According to r²SCAN+rVV10, the polar Pca2₁ phase of Hf0.5Zr0.5O2 with 6.25 cat.% Al and compensating vacancies on 1.56% of O sites (zero stress, one Hf15Zr15Al2O63 SQS supercell, coherent switching, oxygen moving across the cation planes, Pbcm pathway) (remark: not checked against measurements) has a ΔE_sw (switching barrier) of 141.4 meV per formula unit, a reaction energy of polarization switching, E_final − E_initial, without dopant rearrangement of 12.6 meV per formula unit and a ferroelectric polarization P_s along c, half of the total reversal 2P_s of 72.8 μC cm⁻².
According to PBEsol, In6 cluster on Ru(0001) (not reacted with the substrate) (remark: the same calculation in r2SCAN+rVV10 missed its lab check; a larger cell may hold a lower, longer shape; the heaped form may be barely stable, or a saddle) has an energy of the heaped or upright form less the flat-lying form of 1.33 eV.
According to r²SCAN+rVV10, the reaction In-O + H2O → In-OH + H-O of one molecule with one In-O bond in In2O3 in the amorphous state (one site picked for a low TS (d(In–O) = 2.02 Å, CN(attacked In) = 6 O, CN(leaving O) = 3 In, ∠In–O–In = 98° and 138° to the bond), product) (remark: a learned potential made the glass; other bonds change too; the attacked bond doesn't fully break) has an internuclear distance r between the attacked indium and the leaving oxygen of 2.08 Å, an In···O separation of the attacked centre and the guest molecule's O of 2.20 Å, a separation between the incoming molecule's O and the transferred H of 3.19 Å and a distance between the leaving O and the transferred H of 1.05 Å.
According to B2GP-PLYP-D3(BJ)//ωB97X-D3(BJ), gaseous WF4Cl2 (name: dichlorotetrafluorotungsten) (remark: not checked against measurements) has a first vertical ionization energy of 12.46 eV, an ionization energy (adiabatic) of 11.20 eV, an EA_vert of 3.27 eV, an AEA of 3.57 eV and a vertical detachment energy of the anion of 3.88 eV.
According to harmonic transition-state theory on optB88-vdW//rev-vdW-DF2, the decomposition of adsorbed SiCl3OC(CH3)(CHC(CH3)(O)) to adsorbed acetylacetonate and adsorbed SiCl3 on the silicon-terminated (011) surface of PtSi (indexed with b < a < c) (acac: acetylacetonate) (remark: the same calculation in rev-vdW-DF2 missed its lab check on barriers; only an estimate, as no saddle converged) has a log10 of the reverse rate constant in s⁻¹ at 300 °C, per site at unit coverages of -0.5 and a log10 of the reactive sticking probability at 300 °C of 0.0.
According to HSE06 on r²SCAN+rVV10 geometries, o-HfO2 (Pca2₁, polar) with 1.56% of O sites vacant and uncompensated (zero stress, Hf32O63 supercell, homogeneous switching with the polar and spacer layers exchanging roles) (remark: not checked against measurements; may be too low, as this method's own top may lie elsewhere; another path to the same state is lower) has a ΔE_sw (switching barrier) of 59.4 meV per formula unit.
According to r²SCAN, Ce:Hf0.5Zr0.5O2 in the antipolar Pbca phase, 6.25 cation% Ce (coherent with the (001) plane of the polar phase at 0% biaxial strain, in its own most stable orientation, one SQS supercell (Hf15Zr15Ce2O64)) (remark: not checked against measurements) has an energy above the polar Pca2_1 film of -7.1 meV per formula unit.
At the B3LYP-D4/C-PCM level, the second transition state in the aqueous cleavage of the Si-H bond of Si(SiH3)2(OH)-H (a cluster model of silicon) by HF2⁻ (3 further explicit waters, etchant at 1 mol/L, associative path; at this point: Si-H breaks and H transfer) shows a distance between the central Si and the leaving H of 1.760 Å and an imaginary frequency magnitude of 379 cm-1.
According to HSE06 ΔSCF, a Si atom (bonded to 4 O at 1.62 to 1.66 Å; 0.6 Å into the amorphous SiO2 from the interface) in a stack of m-phase ZrO2(001) on an amorphous SiO2 layer (remark: atoms' shifts narrowly missed their lab check; one small model of the interface; the frozen core made Si's shifts 12% too large in test molecules) has a Si 2p binding energy shift relative to the average inside the amorphous SiO2 of -0.60 eV.
According to CCSD(T)//ωB97X-D3(BJ), the gas-phase ion-pair formation e⁻ + SeCl(OEt) → Se(OEt)⁺ + Cl⁻ + e⁻ (remark: not checked against measurements) has a 0 K thermochemical threshold energy of 7.68 eV.
At the PBEsol on r²SCAN geometries level, Bi substituting for W in amorphous WN (mean value over the sites sampled) (remark: not checked against measurements; a learned potential made the glass; only 1 site gave a value; sites were chosen for an easy hop of the host's atom) shows a migration barrier into a neighboring W vacancy of 0.76 eV.
According to r²SCAN-D4/SMD//B3LYP-D4, the process CH3C(O)OOH + GeF(GeH3)3 → CH3COOH + GeF(GeH3)2(OGeH3) in the aqueous phase (un-ionized molecules at 1 M in pure water, without explicit solvation) (remark: checked against only a few measurements) has a Gibbs free energy of reaction at 25 °C of -354.0 kJ/mol.
At the RPBE-D3//r²SCAN+rVV10 level, HF on rutile TiO2(110) with a fluorinated surface of 5.2 terminal and 5.2 bridging F per nm² (molecular adsorption, coverage 0.87 nm⁻²) (remark: not checked against measurements; depends on the slab's thickness; the surface is metastable, as it has a lower form) shows a ΔE_ads (negative means binding) of -0.17 eV.
At the HSE06 level, Sn-doped monoclinic Hf0.5Zr0.5O2 (P21/c) with 12.5% of cation sites substituted (zero stress, one Hf14Zr14Sn4O64 special quasirandom structure (SQS)) (remark: not checked against measurements) shows a shortest axis of the pseudocubic unit cell of 5.136 Å, an intermediate pseudocubic lattice parameter of 5.157 Å and a longest edge of the pseudocubic cell of 5.339 Å.
According to transition-state theory on r²SCAN+rVV10, the reaction O-H* + Ru(cymene)(chd) → O-Ru(cymene)(chd·H)* (Ru(cymene)(chd) = (1,3-cyclohexadiene)(p-cymene)ruthenium) at a full inhibitor layer of bis(dimethylamino)dimethylsilane (bound by SiMe2(NMe2)2 + H* → SiC4H12N* + C2H7N; 2.1 per nm²), less one molecule per cell, on amorphous SiO2 surface bearing 4.1 OH groups per nm² (cell footprint 1.45 nm², gas pressure set to 10 Pa) (remark: not checked against measurements; one patch of a glass that a learned potential made; the product can fall back, so it assumes a further step that takes 1 s; the reference layer relaxed to a lower form; the slab has a lower form; with estimated vibrations) has a log10 of the site-normalised net rate (s⁻¹) at 150 °C, parallel reactions not considered of -14.5, a log10 of the site-normalised net rate (s⁻¹) at 250 °C, parallel reactions not considered of -14.9 and a log10 of the site-normalised net rate (s⁻¹) at 350 °C, parallel reactions not considered of -15.1.
According to scalar-relativistic r²SCAN, an isolated system of one neutral tellurium atom and one neutral xenon atom (lowest electronic state located, positive if the negative end points away from Xe) has a μ at 0.35 Å separation of 2.11 D, a μ at 0.4 Å separation of 0.45 D, a μ at 0.45 Å separation of 0.04 D, a μ at 0.5 Å separation of -0.32 D, a μ at 0.6 Å separation of 0.60 D and a μ at 0.7 Å separation of 0.07 D.
According to PBEsol, the band of the bend of OH bonded to two Al and Hf (the 3rd highest in wavenumber of 3 such; one mode per cell) at the reacting site after the step O-H* + O-HfCl3* → (O)2HfCl2* + HCl (earlier: HfCl4 binds at O-H and loses Cl as HCl) on hydroxyl-covered (0001) face of alpha-Al2O3 with 15.3 bridged OH groups/nm² (slab model with a cell area of 1.4 nm²) (remark: not checked against measurements; the product may have lower forms; rough, from few k-points) has an I_IR per cell (in-plane, x + y) of 4.0 km/mol.
According to r²SCAN+rVV10//rev-vdW-DF2, Al(CH3)3Cl* dissociation into Al(CH3)2Cl* and CH3* on Co(0001) (remark: the same calculation in rev-vdW-DF2 missed its lab check; a bond is so stretched that an adsorbate may be little more than its pieces; a reactant or product has no intact minimum) has an E_TS − E_IS, with the adsorbed reactant as initial state of 0.07 eV.
At the PBEsol ΔSCF on HSE06 geometries level, a Si atom (bonded to 3 O at 1.60 to 1.64 Å and 1 Si at 2.38 Å; 1.3 Å from the defect's centre; 2.2 Å into the amorphous SiO2 from the interface) at an O vacancy (charge 0; 2.2 Å into the amorphous SiO2 from the interface) in a stack of SiO2/Si(111) interface (remark: atoms' shifts narrowly missed their lab check; one small model of the interface; the frozen core made Si's shifts 12% too large in test molecules) shows a XPS binding-energy shift of Si 2p from the same atom's defect-free value of -0.61 eV, a Si 2p ΔBE, initial-state part (with defect minus without, same atom) of -0.20 eV and a final-state (screening) contribution to the Si 2p binding energy shift relative to the same atom in the defect-free structure of -0.41 eV.
According to PBEsol ΔSCF on HSE06 geometries, a Ga atom (bonded to 1 H at 1.74 Å and 3 O at 1.79 to 1.82 Å; bonded to the added H; 0.6 Å into the β-Ga2O3 from the interface) at an O vacancy with added H (charge +1; 1.0 Å into the β-Ga2O3 from the interface) in a stack of β-phase Ga2O3(-201) with an amorphous Al2O3 overlayer (remark: atoms' shifts narrowly missed their lab check; one small model of the interface; the glass has partly ordered) has a core-level Ga 2p binding-energy shift (relative to the mean line inside the β-Ga2O3 without the defect) of 0.56 eV, an initial-state part of the Ga 2p shift (relative to the mean line inside the β-Ga2O3 without the defect) of 0.94 eV and a final-state (screening) part of the Ga 2p shift (relative to the mean line inside the β-Ga2O3 without the defect) of -0.38 eV.
At the HSE06 level, Cr on Ga's site in beta-Ga2O3 (space group C2/m) (in its lowest form at each charge) (remark: the supercell may bias an open shell's anisotropy; not checked against measurements) shows a lowest eigenvalue of the elastic dipole tensor in charge state 0 (positive for lattice expansion) of -0.2 eV, an intermediate eigenvalue of the elastic dipole tensor in charge state 0 (positive for lattice expansion) of 0.1 eV and a highest principal component of the elastic dipole tensor, P_max (charge state 0, positive for expansion of the host) of 0.4 eV.
According to r²SCAN ΔSCF, a Ga atom (with a share of the trapped electrons; neighbours O at 1.87, 1.90 and 1.92 Å; nearest metal Zn at 2.51 Å; 1.81 Å from the defect) at an O vacancy (charge 0; the missing O was bonded to 1 In, 1 Ga and 1 Zn; nearest metals Zn at 1.6 Å, Ga at 1.8 Å, In at 2.5 Å, Zn at 2.6 Å and In at 3.1 Å) in low-density a-InGaZnO4 (ρ = 5.24 g/cm³) (remark: not checked against measurements; a learned potential made the glass) has a ΔBE(Ga 2p) relative to the Ga mean in the defect-free film of -0.53 eV.
According to ωB97M-V/SMD//B3LYP-D4, the 2nd TS for Ge-Si cleavage with NH2O⁻(aq) as the etching species and the GeH2(SiH3)-SiH3 cluster standing in for SiGe (3 further explicit waters, etchant at 1 mol/L, direct path with no adduct; at this point: Ge-O forms and H transfer) has a q_IAO(central Ge) of 0.62 e, an IAO charge q(Si) of the leaving atom of 0.02 e and a WBI(Ge–O, forming) of 0.22.
According to PBEsol, 1/2⟨110⟩ edge dislocation with an Cl interstitial in copper (space group Fm-3m, No. 225) (b = 1/2⟨110⟩, ξ ∥ ⟨112⟩, (111) glide plane, defect repeated periodically every 8.7 Å along the line) has a nearest-neighbor distance of Cl in the bulk of 2.1 Å and a q_Löwdin(Cl), bulk of -0.29 e.